DFT results

Task: estimate the HSE06-D3(BJ)//r²SCAN+rVV10 result for the etch step (*O)SiF3 + HCl(g) → *OH + SiClF3(g) (HCl breaking the last Si-O back bond; once the site has reacted with 2 HF) on a-SiO2 with a free-OH surface coverage of 1.4 groups/nm² (scission of the 1.59 Å bond at the Si with starting bonds Si-F 1.56, 1.57, 1.58 Å and Si-O 1.59 Å, in-plane cell area 1.45 nm²) (remark: one patch of a glass that a learned potential made; one site of one small amorphous model; the surface is metastable, as it has a lower form).
Answer: lowest unoccupied level of the slab (after the step, with any gaseous product gone, relative to vacuum) -1.78 eV